Within HSE06-D3(BJ)//r2SCAN+rVV10, the etch reaction MgF2(s) + 2 H(Me2amd)(g) → Mg(Me2amd)2(g) + 2 HF(g) (Me2amd = N,N'-dimethylacetamidinate) of bulk crystalline MgF₂ in P42/mnm (remark: only r2SCAN+rVV10 has a lab check's verdict) is found to have an overall reaction energy, normalised to the number of atoms removed of 4.31 eV. Within RPBE//r2SCAN+rVV10, the reaction Hf* + 4 F* + 2 SiCl4(g) → Hf vacancy + HfF2Cl2(g) + 2 SiFCl3(g) at a top Hf atom (originally bonded to 6 F; already out on the surface, 6.3 Å from its lattice site) on fluorinated (1̄11) facet of m-HfO₂ carrying 18.3 F per square nanometre (restructured surface, 1.31 nm² supercell) (remark: r2SCAN+rVV10 missed its lab check on which materials etch; the surface has many rebuilt forms, and lower ones may exist; the surface is metastable, as it has a lower form) is found to have an overall reaction energy, normalised to the number of atoms removed of 0.41 eV. Within HSE06-D3(BJ)//r2SCAN+rVV10, the etch reaction AlF3(s) + 3 H2O(g) → Al(OH)3(g) + 3 HF(g) of bulk crystalline AlF₃ in R-3c (remark: only r2SCAN+rVV10 has a lab check's verdict) is found to have an overall reaction energy, normalised to the number of atoms removed of 4.52 eV. Within ωB97M-V//r2SCAN+rVV10, the reaction Sc* + 3 F* + 3 Zn(C2H5)2(g) → Sc vacancy + Sc(C2H5)3(g) + 3 ZnF(C2H5)(g) at a top Sc atom (originally bonded to 5 F) on fivefold site of ScF₃(100) (surface unit cell of 1.62 nm²) (remark: r2SCAN+rVV10 missed its lab check on which materials etch; includes a rearrangement of the surface; the vacancy's form may be peculiar to r2SCAN+rVV10) is found to have an overall reaction energy, normalised to the number of atoms removed of 9.64 eV. The etch reaction ZrF4(s) + 2 NMe3(g) → ZrF4(NMe3)2(g) of bulk crystalline ZrF₄ in C2/c was studied in HSE06-D3(BJ)//r2SCAN+rVV10 (remark: only r2SCAN+rVV10 has a lab check's verdict), where its overall reaction energy, normalised to the number of atoms removed equals 0.33 eV. The reaction In* + 3 F* + 2 PEt3(g) → In vacancy + InF3(PEt3)2(g) at a top In atom (originally bonded to 3 O and 3 F) on surface-fluorinated bixbyite In₂O₃(111) (F coverage: 3.4 atoms/nm²) (surface unit cell of 1.78 nm²) was studied in r2SCAN+rVV10 (remark: not checked against measurements), where its overall reaction energy, normalised to the number of atoms removed equals 3.50 eV. Within rev-vdW-DF2//r2SCAN+rVV10, the etch reaction CdF2(s) + 2 C2H6(g) → Cd(C2H5)2(g) + 2 HF(g) of bulk crystalline CdF₂ in Fm-3m (remark: only r2SCAN+rVV10 has a lab check's verdict) is found to have an overall reaction energy, normalised to the number of atoms removed of 4.09 eV. The reaction Mg* + 2 HCl(g) + 2 N2H4(g) → Mg vacancy holding 2 H + MgCl2(N2H4)2(g) at a top Mg atom (originally bonded to 5 O) on clean MgO(100) surface (surface unit cell of 1.41 nm²) was studied in RPBE//r2SCAN+rVV10 (remark: not checked against measurements), where its overall reaction energy, normalised to the number of atoms removed equals -1.16 eV. Within RPBE//r2SCAN+rVV10, the reaction Co* + 2 F* + Hhfac(g) → Co vacancy + CoF(hfac)(g) + HF(g) at a top Co atom (originally bonded to 5 F) on (110) surface of CoF₂ (surface unit cell of 1.25 nm²) (remark: r2SCAN+rVV10 missed its lab check on which materials etch; its electronic state is in doubt) is found to have an overall reaction energy, normalised to the number of atoms removed of 1.33 eV. Within ωB97M-V//r2SCAN+rVV10, the etch reaction LaCl3(s) + 2 HNMe2(g) → LaCl(NMe2)2(g) + 2 HCl(g) of bulk LaCl3 in P63/m (remark: only r2SCAN+rVV10 has a lab check's verdict) is found to have an overall reaction energy, normalised to the number of atoms removed of 6.60 eV. Within RPBE//r2SCAN+rVV10, the reaction Ga* + 3 F* + 2 H2(g) → Ga vacancy + GaH2F(g) + 2 HF(g) at a top Ga atom (originally bonded to 5 F) on fivefold site of GaF₃(011̄2) (surface unit cell of 2.01 nm²) (remark: r2SCAN+rVV10 missed its lab check on which materials etch) is found to have an overall reaction energy, normalised to the number of atoms removed of 3.12 eV. Within rev-vdW-DF2//r2SCAN+rVV10, the reaction Mg* + 2 Cl* + 2 Hacnac(g) → Mg vacancy + Mg(acnac)2(g) + 2 HCl(g) (acnac = 4-iminopent-2-en-2-olate) at a top Mg atom (originally bonded to 5 Cl) on (101̄4) surface of MgCl₂ (surface unit cell of 1.56 nm²) (remark: r2SCAN+rVV10 missed its lab check on which materials etch) is found to have an overall reaction energy, normalised to the number of atoms removed of 2.60 eV. Within HSE06-D3(BJ)//r2SCAN+rVV10, the etch reaction PbF2(s) + HI(g) → PbFI(g) + HF(g) of bulk crystalline PbF₂ in Fm-3m (remark: only r2SCAN+rVV10 has a lab check's verdict) is found to have an overall reaction energy, normalised to the number of atoms removed of 1.68 eV. Within HSE06-D3(BJ)//r2SCAN+rVV10, the reaction Sn* + 4 F* + 3 NH3(g) → Sn vacancy + SnF(NH2)3(g) + 3 HF(g) at a top Sn atom (originally bonded to 6 F) on (001) surface of SnF₄ (surface unit cell of 1.65 nm²) (remark: r2SCAN+rVV10 missed its lab check on which materials etch) is found to have an overall reaction energy, normalised to the number of atoms removed of 5.23 eV. Within HSE06-D3(BJ)//r2SCAN+rVV10, the reaction Co* + 2 Cl* + 2 HNMe2(g) → Co vacancy + Co(NMe2)2(g) + 2 HCl(g) at a top Co atom (originally bonded to 5 Cl) on (101̄4) surface of CoCl₂ (surface unit cell of 1.49 nm²) (remark: r2SCAN+rVV10 missed its lab check on which materials etch) is found to have an overall reaction energy, normalised to the number of atoms removed of 5.39 eV. Within RPBE//r2SCAN+rVV10, the etch reaction ZnF2(s) + CH3COOH(g) → ZnF(CH3COO)(g) + HF(g) of bulk crystalline ZnF₂ in P42/mnm (remark: only r2SCAN+rVV10 has a lab check's verdict) is found to have an overall reaction energy, normalised to the number of atoms removed of 1.22 eV.